Calculated properties

trigonal Ba<sub>3</sub>FeNb<sub>2</sub>O<sub>9</sub> (P-3m1); HSE06; phonon mean free path at 50% cumulative lattice thermal conductivity at room temperature (BTE, HSE06): 21.3 nm; HSE06-BTE ratio of four-phonon to total scattering for heat-conducting modes at room temperature: 3.5 %